[r2SCAN+rVV10] unsupported (112) nanosheet comprising 8 cationic layers of t-ZrO₂ (P42/nmc), indexed on a 3.6 × 3.6 × 5.2 Å cell, with 2 H2O taken up on each face per 37 Å² cell (remark: not checked against measurements; it may have no barrier to the lower form; only metastable): average surface M–O_3c bond length = 2.10 Å, avg. Bader charge of surface O (CN = 3) = -1.32 e, average bond length of surface OH bonded to 1 metal atom = 1.99 Å, mean Bader charge qB of surface OH ligands bound to 1 metal centre = -0.67 e, average bond length d_avg between surface OH and its 3 coordinating cations = 2.35 Å, average q_Bader of surface OH bound to 3 cations = -0.70 e
[HSE06 hybrid DFT] diamond cubic Si, substitutional Be (Be_Si), charge -1, spin 1/2, about C3v symmetry, nucleus: Si with 4 Si at 2.36 Å, 7.6 Å from the atom with the most spin, mean of 3 alike (remark: probably depends on the cell's size; the isotropic part lacks core polarization): ²⁹Si principal hyperfine coupling constant (smallest in magnitude) = -0.84 MHz, ²⁹Si hyperfine parameter A2 (principal values ordered by magnitude) = -1.06 MHz, ²⁹Si HF tensor principal value Aii (largest in magnitude) = -5.26 MHz
[r2SCAN meta-GGA] a-InGaZnO₄ model prepared by cooling at 3 K/ps, O atom (bonded to 1 Ga and 3 Zn; 3.79 Å from the defect) at an O vacancy holding one H (charge -1; as H on metal; the missing O was bonded to 2 In and 1 Zn; nearest metals In at 1.8 Å, In at 1.8 Å, Zn at 2.0 Å, Ga at 3.0 Å and Ga at 3.4 Å) (remark: such values missed their lab check; a learned potential made the glass; metals trap two of the electrons, and in HSE06 such forms are almost never as stable as charge +1): ¹⁷O quadrupole coupling constant (C_Q) = -3.90 MHz, EFG asymmetry parameter η = 0.37
[r2SCAN+rVV10//rev-vdW-DF2] reaction NbH3Cp2* + H* → NbH3(Cp)* + CpH* on Si-terminated NbSi2(10-12) (remark: the same calculation in rev-vdW-DF2 missed its lab check; the saddle is only one stage's, and another may be higher; the barrier may be far too high, as the path may not begin at the reactant's lowest pose; DFT didn't follow the whole path): barrier height from the separately adsorbed reactants = 1.57 eV
[r2SCAN meta-GGA] ordered Ge₀.₂₅Si₀.₇₅ [P-4m2, #115], substitutional Na on the Si site (Na_Si), an ordered alloy, on the 2g site with 2 Si + 2 Ge neighbours at a mean 2.38 Å: dNN(Na–Si) at q = +1 = 2.66 Å, off-centre displacement of the Na atom at charge +1 = 0.74 Å, dNN(Na–Ge) at q = -2 = 2.73 Å, off-centre displacement of the Na atom at charge -2 = 1.01 Å
[ωB97X-D3(BJ)] the reactant complex of the gas-phase protolysis RhF6 + N2H4 → Rh(NH2NH)F5 + HF, quartet: H-F internuclear distance for the bond formed in going from reactants to products = 1.57 Å, MBO(H–F) for the bond formed during the reaction = 0.14
[RPBE//r2SCAN+rVV10] Ge(001)-(2×1) with all other surface sites capped by H, reaction NH3(g) → NH2* + H* (dissociative adsorption) at the two atoms of one dimer (bare Ge and bare Ge), 2.56 nm² cell (remark: not checked against measurements): energy of adsorption before reaction, with negative values for bound states = -0.64 eV, reaction energy with the separated reactants as the zero of energy, to the product = -0.47 eV
[r2SCAN+rVV10] ZnEt2 adsorbed on bare InP(110), coverage 0.68 per nm², intact: q_ads (Bader, net) = -0.02 e, adsorption-induced vacuum level shift = -0.33 eV
[r2SCAN on r2SCAN+rVV10 geometries] α-cristobalite SiO2(101) with 4.9 single silanols per nm², Hf atom (in Cl3GeH2HfO3; bonded to O and 3 Cl, and to O of the surface) of the adsorbed product of the step Ge-O-H* + HfCl4 → Ge-O-HfCl3* + HCl (earlier: GeCl4 binds at O-H and loses Cl as HCl, then H2O replaces the grafted group's Cl with OH, releasing HCl (three times)), coverage 0.61 per nm² (remark: the product may have lower forms): Q_Bader of Hf (ground state) = 2.47 e, Bader charge on core-ionised Hf, counting the hole's positive charge = 2.53 e, Bader electron gain ΔN of the adsorbate in response to core ionization (overestimates the transferred charge) = 0.17
[LAK on r2SCAN geometries] a-In–Ga–Zn–O with cation ratio In:Ga:Zn = 1:3:6, H atom (of a hydroxyl; nearest O at 0.964 and 2.43 Å; its O has Zn at 1.98 Å (which has 5 O), Ga at 2.02 Å (5 O)) at interstitial H (charge -1; as a hydroxyl; nearest metals Zn at 2.5 Å, Ga at 2.5 Å, In at 2.6 Å, Zn at 2.6 Å and Zn at 2.9 Å) (remark: such values missed their lab check, which had only other elements; a learned potential made the glass; metals trap two of the electrons, and in HSE06 such forms are almost never as stable as charge +1; includes a lasting rearrangement of the glass): C_Q (e²qQ/h) of ²H = 0.303 MHz, EFG asymmetry parameter η = 0.07
[optB88-vdW//rev-vdW-DF2] CH3C(CH2)(CH3)N adsorbed on Si-terminated tetragonal MoSi2(112) precovered with 16.9 Si per nm², 1.24 nm² cell (remark: the same calculation in rev-vdW-DF2 missed its lab check on clean surfaces; the surface itself rearranges; the layer rearranges into a lower form than its reference): ΔEf (vs. CH₄(g), NH₃(g), H₂(g)) = 1.25 eV, E_ads − E_ads(clean surface), positive if weaker = -0.47 eV
[detailed balance with unit sticking on optB88-vdW//rev-vdW-DF2] adsorbed CH₂CO on Mo(321) (remark: the same calculation in rev-vdW-DF2 missed its lab check on binding energies): log10 of the rate constant for desorption in s⁻¹ at 200 °C = -12.3, log10 of the rate constant for desorption in s⁻¹ at 300 °C = -7.0, log10 of the rate constant for desorption in s⁻¹ at 400 °C = -3.3
[HISS] N vacancy near the interface of Si₃N₄ on the polar faces of Al₀.₂₅Ga₀.₇₅N, 3.7 Å into the amorphous Si3N4 from interface 2, the N face, (000-1), of Al0.25Ga0.75N against Si3N4, at a site bonded to 3 Si (remark: one site in one model; includes a wider rearrangement of the stack; the carrier is trapped on other atoms nearby; not converged with the cell's size; the same calculation in HSE06 missed its lab check): effective U for charge state +1 = 0.65 eV, effective U for charge state 0 = 0.99 eV
[optB88-vdW//rev-vdW-DF2] SiH3Cl adsorbed on Co/Si-terminated CoSi2(110) (remark: the same calculation in rev-vdW-DF2 missed its lab check on binding energies; some starts fell apart, so it may be short-lived): harmonic ΔG_ads at 200 °C, 10 Pa = 0.64 eV, harmonic ΔG_ads at 300 °C, 10 Pa = 0.85 eV, harmonic ΔG_ads at 400 °C, 10 Pa = 1.07 eV
[optB88-vdW//rev-vdW-DF2] reaction 1/2 [RhCl(PF3)2]2(g) + 1/3 AlH3(N(CH3)3)(g) → Rh(s) + 1/3 AlCl3(g) + 1/3 N(CH3)3(g) + 2 PF3(g) + 1/2 H2(g) (remark: this method missed its lab check, putting depositions too far uphill): reaction energy (electronic) = 0.11 eV, reaction free energy at 200 °C with each gas at 1 bar = -1.76 eV, reaction free energy at 300 °C with each gas at 1 bar = -2.11 eV, reaction free energy at 400 °C with each gas at 1 bar = -2.46 eV
[DFT (PBEsol)] zinc-blende GaP, substitutional F on the P site (F_P), neutral, F relaxed off the site, like an interstitial beside a vacancy (remark: rough, as an atom is too loosely held to be harmonic): spring constant for stretching between fluorine and each of the 2 closest gallium atoms adjacent to it or to its initial position = 2.6 eV/Å², F–Ga stretching force constant for the 3rd to 4th nearest Ga among the neighbors of F and of its initial site = 0.0 eV/Å²